Within r²SCAN, tetragonal Cd₂TeSe in No. 122 is found to have a temperature coefficient of the valence band edge at 300 K (fixed lattice) of 0.18 meV/K, a fixed-lattice zero-point renormalisation of the valence band edge of 26 meV and a valence band edge shift at 300 K (fixed lattice) of 67 meV. Within r²SCAN, orthorhombic LaRhO₃ is found to have a temperature coefficient of the valence band edge at 300 K (fixed lattice) of 0.17 meV/K, a fixed-lattice zero-point renormalisation of the valence band edge of 78 meV and a valence band edge shift at 300 K (fixed lattice) of 106 meV. wurtzite ZnO in No. 186 was studied in r²SCAN, where its temperature coefficient of the valence band edge at 300 K (fixed lattice) equals 0.20 meV/K, its fixed-lattice zero-point renormalisation of the valence band edge equals 141 meV and its valence band edge shift at 300 K (fixed lattice) equals 178 meV. triclinic Lu₄Hf₃O₁₂ in No. 2 was studied in r²SCAN, where its temperature coefficient of the valence band edge at 300 K (fixed lattice) equals 0.47 meV/K, its fixed-lattice zero-point renormalisation of the valence band edge equals 374 meV and its valence band edge shift at 300 K (fixed lattice) equals 459 meV. In4AsP3 in Amm2 was studied in r²SCAN, where its temperature derivative of the conduction band minimum energy at 300 K without thermal expansion equals -0.11 meV/K, its zero-point renormalization of the conduction band minimum at fixed lattice parameters equals -16 meV and its CBM renormalization at 300 K without thermal expansion equals -42 meV. Within r²SCAN, Mg6TiO8 in Fm-3m is found to have a temperature coefficient of the valence band edge at 300 K (fixed lattice) of 0.24 meV/K, a fixed-lattice zero-point renormalisation of the valence band edge of 367 meV and a valence band edge shift at 300 K (fixed lattice) of 395 meV. Within r²SCAN, chalcopyrite ZnSnAs₂ is found to have a temperature derivative of the conduction band minimum energy at 300 K without thermal expansion of -0.07 meV/K, a zero-point renormalization of the conduction band minimum at fixed lattice parameters of -8 meV and a CBM renormalization at 300 K without thermal expansion of -25 meV. Within r²SCAN, tetragonal CuBS₂ in No. 122 is found to have a temperature derivative of the conduction band minimum energy at 300 K without thermal expansion of -0.19 meV/K, a zero-point renormalization of the conduction band minimum at fixed lattice parameters of -75 meV and a CBM renormalization at 300 K without thermal expansion of -108 meV. cubic perovskite BaSnO₃ was studied in r²SCAN, where its temperature coefficient of the valence band edge at 300 K (fixed lattice) equals 0.29 meV/K, its fixed-lattice zero-point renormalisation of the valence band edge equals 205 meV and its valence band edge shift at 300 K (fixed lattice) equals 249 meV. trigonal MgCdSe₂ in No. 156 was studied in r²SCAN, where its temperature derivative of the conduction band minimum energy at 300 K without thermal expansion equals -0.25 meV/K, its zero-point renormalization of the conduction band minimum at fixed lattice parameters equals -32 meV and its CBM renormalization at 300 K without thermal expansion equals -92 meV. kesterite Ag₂ZnSiSe₄ was studied in r²SCAN, where its temperature coefficient of the valence band edge at 300 K (fixed lattice) equals 0.07 meV/K, its fixed-lattice zero-point renormalisation of the valence band edge equals 37 meV and its valence band edge shift at 300 K (fixed lattice) equals 42 meV. 2H-WSe2 in P63/mmc was studied in r²SCAN, where its temperature coefficient of the valence band edge at 300 K (fixed lattice) equals 0.01 meV/K, its fixed-lattice zero-point renormalisation of the valence band edge equals 3 meV and its valence band edge shift at 300 K (fixed lattice) equals 3 meV. Within r²SCAN, tetragonal SrCaSb in No. 139 is found to have a temperature derivative of the conduction band minimum energy at 300 K without thermal expansion of -0.05 meV/K, a zero-point renormalization of the conduction band minimum at fixed lattice parameters of -14 meV and a CBM renormalization at 300 K without thermal expansion of -25 meV. Within r²SCAN, monoclinic Cu₂CdSiTeS₃ in No. 8 is found to have a temperature coefficient of the valence band edge at 300 K (fixed lattice) of 0.12 meV/K, a fixed-lattice zero-point renormalisation of the valence band edge of 31 meV and a valence band edge shift at 300 K (fixed lattice) of 57 meV. Within r²SCAN, cubic diamond (C) is found to have a temperature coefficient of the valence band edge at 300 K (fixed lattice) of 0.02 meV/K, a fixed-lattice zero-point renormalisation of the valence band edge of 135 meV and a valence band edge shift at 300 K (fixed lattice) of 136 meV. Within r²SCAN, cubic Ga₄SbAs₃ in No. 215 is found to have a temperature derivative of the conduction band minimum energy at 300 K without thermal expansion of -0.09 meV/K, a zero-point renormalization of the conduction band minimum at fixed lattice parameters of -11 meV and a CBM renormalization at 300 K without thermal expansion of -32 meV.